{"formula": "free pair of neutral manganese and technetium atoms", "case": "lowest electronic state found, positive if the Tc end is positive", "xc": "scalar-relativistic r2SCAN", "dipole moment at R = 0.6 Å [D]": 1.70, "dipole moment at R = 0.7 Å [D]": -0.13, "dipole moment at R = 0.8 Å [D]": 0.11, "dipole moment at R = 0.9 Å [D]": 0.15, "dipole moment at R = 1 Å [D]": -0.29, "dipole moment at R = 1.1 Å [D]": -0.10}
{"formula": "free pair of neutral tantalum and gold atoms", "case": "lowest electronic state found, positive if the Au end is positive", "xc": "scalar-relativistic r2SCAN", "dipole moment at R = 1.6 Å [D]": -2.43, "dipole moment at R = 1.8 Å [D]": -1.57, "dipole moment at R = 2 Å [D]": -1.06, "dipole moment at R = 2.2 Å [D]": -1.15}
{"formula": "an isolated pair of neutral C and Bi atoms", "case": "lowest electronic state found, positive if the Bi end is positive", "xc": "scalar-relativistic r2SCAN", "dipole moment at R = 0.5 Å [D]": 3.63, "dipole moment at R = 0.6 Å [D]": 3.89, "dipole moment at R = 0.7 Å [D]": 4.08, "dipole moment at R = 0.8 Å [D]": -1.97, "dipole moment at R = 0.9 Å [D]": -2.29, "dipole moment at R = 1 Å [D]": -0.89}
{"formula": "gaseous Zr(C16H34N2O2)2 (C16H34N2O2 has SMILES CN(CCN(C)CC([O-])C(C)(C)C)CC([O-])C(C)(C)C)", "case": "from the crystal with space group P-1, 2 formula units per primitive cell, an ordered model of a disordered crystal", "xc": "rev-vdW-DF2", "net dipole moment [D]": 1.67, "mean Zr-O bond length [Å]": 2.075, "mean Zr-N bond length [Å]": 2.647}
{"formula": "gaseous SnMe3Ph", "xc": "PBE0-D3(BJ)", "magnitude of the dipole moment [D]": 0.25, "E_HOMO [eV]": -7.08, "calculated HOMO-LUMO energy gap [eV]": 6.72, "ZPE correction to the electronic energy [kJ mol⁻¹]": 520.5, "molar entropy under standard conditions of pressure, 298 K [J/(mol K)]": 491, "harmonic vibrational frequency of the most intense IR band [1/cm]": 780}
{"formula": "gaseous Hf(OEt)4", "xc": "PBE0-D3(BJ)", "magnitude of the dipole moment [D]": 0.65, "E_HOMO [eV]": -7.37, "calculated HOMO-LUMO energy gap [eV]": 7.11, "ZPE correction to the electronic energy [kJ mol⁻¹]": 733.5, "molar entropy under standard conditions of pressure, 298 K [J/(mol K)]": 653, "harmonic vibrational frequency of the most intense IR band [1/cm]": 1215}
{"formula": "free pair of neutral chlorine and lanthanum atoms", "case": "lowest electronic state found, positive if the La end is positive", "xc": "scalar-relativistic r2SCAN", "dipole moment at R = 0.6 Å [D]": -2.30, "dipole moment at R = 0.7 Å [D]": 0.35, "dipole moment at R = 0.8 Å [D]": 2.04, "dipole moment at R = 0.9 Å [D]": 1.88, "dipole moment at R = 1 Å [D]": 3.24, "dipole moment at R = 1.1 Å [D]": 4.10}
{"formula": "gaseous CuCl(NCMe)", "case": "name: (acetonitrile)chlorocopper", "xc": "ωB97M-V without VV10//ωB97X-D3(BJ)", "magnitude of the dipole moment [D]": 11.59}
{"formula": "gaseous YH(NHMe)2", "case": "name: hydridobis(methylamido)yttrium", "xc": "ωB97M-V without VV10//ωB97X-D3(BJ)", "magnitude of the dipole moment [D]": 2.40}
{"formula": "gaseous AlBr3(thf)", "case": "thf: tetrahydrofuran", "xc": "PBE0-D3(BJ)", "magnitude of the dipole moment [D]": 7.37, "E_HOMO [eV]": -7.73, "calculated HOMO-LUMO energy gap [eV]": 7.08, "ZPE correction to the electronic energy [kJ mol⁻¹]": 324.3, "molar entropy under standard conditions of pressure, 298 K [J/(mol K)]": 476, "harmonic vibrational frequency of the most intense IR band [1/cm]": 452}
{"formula": "gaseous HfI(OMe)3", "xc": "PBE0-D3(BJ)", "magnitude of the dipole moment [D]": 3.97, "E_HOMO [eV]": -7.16, "calculated HOMO-LUMO energy gap [eV]": 6.69, "ZPE correction to the electronic energy [kJ mol⁻¹]": 328.2, "molar entropy under standard conditions of pressure, 298 K [J/(mol K)]": 513, "harmonic vibrational frequency of the most intense IR band [1/cm]": 1223}
{"formula": "gaseous [Al(NCO)3]2", "xc": "PBE0-D3(BJ)", "magnitude of the dipole moment [D]": 0.01, "E_HOMO [eV]": -8.91, "calculated HOMO-LUMO energy gap [eV]": 7.33, "ZPE correction to the electronic energy [kJ mol⁻¹]": 226.7, "molar entropy under standard conditions of pressure, 298 K [J/(mol K)]": 648, "harmonic vibrational frequency of the most intense IR band [1/cm]": 2389}
{"formula": "gaseous GaH2(NEtMe)", "case": "name: (ethylmethylamido)dihydridogallium", "xc": "ωB97M-V without VV10//ωB97X-D3(BJ)", "magnitude of the dipole moment [D]": 0.71}
{"formula": "gaseous SnO(OH)2", "case": "name: dihydroxooxotin", "xc": "ωB97M-V without VV10//ωB97X-D3(BJ)", "magnitude of the dipole moment [D]": 3.53}
{"formula": "gaseous Sb(OEt)2", "case": "name: diethoxoantimony", "xc": "ωB97M-V without VV10//ωB97X-D3(BJ)", "magnitude of the dipole moment [D]": 0.10}
{"formula": "gaseous Ga(OSiMe3)3", "xc": "PBE0-D3(BJ)", "magnitude of the dipole moment [D]": 0.02, "E_HOMO [eV]": -7.93, "calculated HOMO-LUMO energy gap [eV]": 7.05, "ZPE correction to the electronic energy [kJ mol⁻¹]": 908.6, "molar entropy under standard conditions of pressure, 298 K [J/(mol K)]": 762, "harmonic vibrational frequency of the most intense IR band [1/cm]": 950}
{"formula": "free pair of neutral manganese and tellurium atoms", "case": "lowest electronic state found, positive if the Te end is positive", "xc": "scalar-relativistic r2SCAN", "dipole moment at R = 1.3 Å [D]": -0.10, "dipole moment at R = 1.4 Å [D]": -0.81, "dipole moment at R = 1.5 Å [D]": -1.77, "dipole moment at R = 1.6 Å [D]": -2.29, "dipole moment at R = 1.8 Å [D]": -3.12, "dipole moment at R = 2 Å [D]": -3.91}
{"formula": "gaseous Mo(NHSi(OSiH3)3)Cl4", "xc": "ωB97X-D3(BJ)", "permanent electric dipole moment (μ) [D]": 1.63}
{"formula": "gaseous [Lu(NEt2)3]2", "xc": "PBE0-D3(BJ)", "magnitude of the dipole moment [D]": 0.85, "E_HOMO [eV]": -5.26, "calculated HOMO-LUMO energy gap [eV]": 4.95, "ZPE correction to the electronic energy [kJ mol⁻¹]": 2176.4, "molar entropy under standard conditions of pressure, 298 K [J/(mol K)]": 1119, "harmonic vibrational frequency of the most intense IR band [1/cm]": 2924}
{"formula": "free pair of neutral magnesium and aluminum atoms", "case": "lowest electronic state found, positive if the Al end is positive", "xc": "scalar-relativistic r2SCAN", "dipole moment at R = 2.4 Å [D]": -1.38, "dipole moment at R = 2.6 Å [D]": -1.42}
{"formula": "free pair of neutral phosphorus and bromine atoms", "case": "lowest electronic state found, positive if the Br end is positive", "xc": "scalar-relativistic r2SCAN", "dipole moment at R = 0.5 Å [D]": -0.45, "dipole moment at R = 0.6 Å [D]": 0.92, "dipole moment at R = 0.7 Å [D]": 2.47, "dipole moment at R = 0.8 Å [D]": 2.75, "dipole moment at R = 0.9 Å [D]": 2.72, "dipole moment at R = 1 Å [D]": 2.55}
{"formula": "gaseous Si(NMe2)3(OMe)", "case": "name: tris(dimethylamino)(methoxy)silane", "xc": "ωB97M-V without VV10//ωB97X-D3(BJ)", "magnitude of the dipole moment [D]": 0.99}
{"formula": "gaseous WH(SiHCl2)(CO)5", "xc": "ωB97X-D3(BJ)", "permanent electric dipole moment (μ) [D]": 2.88}
{"formula": "gaseous Si(OH)(OEt)3", "case": "name: triethoxy(hydroxy)silane", "xc": "ωB97M-V without VV10//ωB97X-D3(BJ)", "magnitude of the dipole moment [D]": 0.40}